DFT results

Crystal  Symmetry  Case  Functional  Remark  Result
La6AuAg  C2/m  substitutional copper impurity at the silver site, 1 out of 4  HSE06  -  density of electronic states g(E) within roughly 0.4 eV on either side of the Fermi level 1.074 states/eV per atom
K2IrBr6  C2/m  neutral bromine-on-iridium antisite, 36-site supercell  BEEF-vdW  -  density of electronic states g(E) within roughly 0.4 eV on either side of the Fermi level 0.512 states/eV per atom; spin polarisation in the vicinity of the Fermi level -13.77 %; largest on-site spin moment 0.352 Bohr magnetons
YZr4O9  P1  substitutional sulfur impurity at the oxygen site (site 4 of 9), x_S = 5.56%  optB86b-vdW  doubtful: the average over energy may be far from the value at the Fermi level itself, and can even change the other way  density of electronic states g(E) within roughly 0.4 eV on either side of the Fermi level 0.238 states/eV per atom
Fe6Ga2Al  C2/m  neutral aluminum-on-gallium antisite, 27-site supercell  PBEsol  -  density of electronic states g(E) within roughly 0.4 eV on either side of the Fermi level 0.702 states/eV per atom; spin polarisation in the vicinity of the Fermi level -25.57 %; total spin magnetic moment of the cell 39.27 Bohr magnetons; largest on-site spin moment 2.300 Bohr magnetons
TaNbMoAl9  Fmm2  -  HSE03  -  density of electronic states g(E) within roughly 0.4 eV on either side of the Fermi level 0.267 states/eV per atom
V  Pm-3n  neutral monovacancy (12-fold site), 32-site supercell  PBEsol  -  density of electronic states g(E) within roughly 0.4 eV on either side of the Fermi level 1.422 states/eV per atom
Nb3GaC2  P6_3/mmc  substitutional scandium impurity at the niobium site (3-fold site), 1 out of 24  r2SCAN  -  density of electronic states g(E) within roughly 0.4 eV on either side of the Fermi level 0.316 states/eV per atom
Sc4CSe3  Cmmm  neutral scandium monovacancy (12-fold site), 32-site supercell  HSE06  -  density of electronic states g(E) within roughly 0.4 eV on either side of the Fermi level 0.256 states/eV per atom
TaNb5Mo6  C2/m  substitutional manganese impurity at the niobium site (site 3 of 3), 1 out of 10  vdW-DF-C09  -  density of electronic states g(E) within roughly 0.4 eV on either side of the Fermi level 0.674 states/eV per atom
CaBSi  P-6m2  substitutional carbon impurity at the boron site, x_C = 8.33%  rev-vdW-DF2  -  density of electronic states g(E) within roughly 0.4 eV on either side of the Fermi level 0.310 states/eV per atom
TiSi3TaC5  P3m1  -  r2SCAN  -  density of electronic states g(E) within roughly 0.4 eV on either side of the Fermi level 0.191 states/eV per atom
NbMo3S4Se4  Pmm2  substitutional bromine impurity at the sulfur site (next to 3 Mo), 1 out of 16  rVV10  -  density of electronic states g(E) within roughly 0.4 eV on either side of the Fermi level 0.299 states/eV per atom
Zr2CoPt3Si4  P-4m2  -  HSE06  -  density of electronic states g(E) within roughly 0.4 eV on either side of the Fermi level 0.204 states/eV per atom; spin polarisation in the vicinity of the Fermi level 10.14 %
Pt5Ag  Pm  -  PBEsol  -  density of electronic states g(E) within roughly 0.4 eV on either side of the Fermi level 1.377 states/eV per atom
VMn2Al5  I4/mmm  -  SOGGA  -  density of electronic states g(E) within roughly 0.4 eV on either side of the Fermi level 0.552 states/eV per atom; spin polarisation in the vicinity of the Fermi level -25.82 %; largest on-site spin moment 2.317 Bohr magnetons
ZrInN2  P4/nmm  -  optB88-vdW  -  density of electronic states g(E) within roughly 0.4 eV on either side of the Fermi level 0.189 states/eV per atom
Y5Ge3O  P6_3/mcm  substitutional lanthanum impurity at the yttrium site (8-fold site), 1 out of 20  r2SCAN  -  density of electronic states g(E) within roughly 0.4 eV on either side of the Fermi level 0.381 states/eV per atom
NbSnS2Se2  P-3m1  Bi substituting for Sn, 1 in 4  r2SCAN+SOC  -  density of electronic states g(E) within roughly 0.4 eV on either side of the Fermi level 0.373 states/eV per atom
Ti4Co7Ge6  Im-3m  substitutional aluminum impurity at the cobalt site (6-fold site), 1 out of 14  PBEsol  -  density of electronic states g(E) within roughly 0.4 eV on either side of the Fermi level 0.826 states/eV per atom
PtSeTe  P3m1  neutral selenium-on-platinum antisite (site 2 of 5), 45-site supercell  HSE06+D3(BJ)  -  density of electronic states g(E) within roughly 0.4 eV on either side of the Fermi level 0.256 states/eV per atom
Sr8PtBi5  I-4  neutral bismuth monovacancy (site 1 of 2), 28-site supercell  r2SCAN  -  density of electronic states g(E) within roughly 0.4 eV on either side of the Fermi level 0.206 states/eV per atom
SrPd4In  F-43m  substitutional gold impurity at the palladium site, 1 out of 16  r2SCAN+rVV10  -  density of electronic states g(E) within roughly 0.4 eV on either side of the Fermi level 0.398 states/eV per atom
HfPdSn  P6_3mc  substitutional zirconium impurity at the hafnium site, 1 out of 12  HSE06  -  density of electronic states g(E) within roughly 0.4 eV on either side of the Fermi level 0.187 states/eV per atom
GeSi3C3Sn  Amm2  substitutional arsenic impurity at the carbon site (4-fold site), 1 out of 12  r2SCAN  -  density of electronic states g(E) within roughly 0.4 eV on either side of the Fermi level 0.107 states/eV per atom
RhPd12Ag3  P4/mmm  neutral Pd vacancy (site 4 of 5), 32-atom cell  PBEsol  -  density of electronic states g(E) within roughly 0.4 eV on either side of the Fermi level 1.235 states/eV per atom; spin polarisation in the vicinity of the Fermi level -4.24 %; total spin magnetic moment of the cell 3.205 Bohr magnetons; largest on-site spin moment 0.648 Bohr magnetons
YRu3AlSn  P-6m2  substitutional cadmium impurity at the aluminum site, 1 out of 6  HSE06  -  density of electronic states g(E) within roughly 0.4 eV on either side of the Fermi level 0.668 states/eV per atom
CoNi3Al4  Pmmm  -  SOGGA  -  density of electronic states g(E) within roughly 0.4 eV on either side of the Fermi level 0.504 states/eV per atom
VSi2  P3_212  substitutional zirconium impurity at the vanadium site, 1 out of 9  HSE03+SOC  -  density of electronic states g(E) within roughly 0.4 eV on either side of the Fermi level 0.324 states/eV per atom
ScCu5  P6/mmm  substitutional palladium impurity at the copper site (6-fold site), x_Pd = 3.33%  r2SCAN+D3(BJ)-ATM  -  density of electronic states g(E) within roughly 0.4 eV on either side of the Fermi level 0.518 states/eV per atom
BaTi4S8  R-3m  substitutional selenium impurity at the sulfur site (site 1 of 2), x_Se = 3.12%  r2SCAN  -  density of electronic states g(E) within roughly 0.4 eV on either side of the Fermi level 0.516 states/eV per atom
CaSc2Zn9  C2/m  Al substituting for Zn (site 2 of 3), 1 in 27  r2SCAN  -  density of electronic states g(E) within roughly 0.4 eV on either side of the Fermi level 0.514 states/eV per atom
Pt2Cu5Ge  Pbam  -  PBEsol  -  density of electronic states g(E) within roughly 0.4 eV on either side of the Fermi level 0.329 states/eV per atom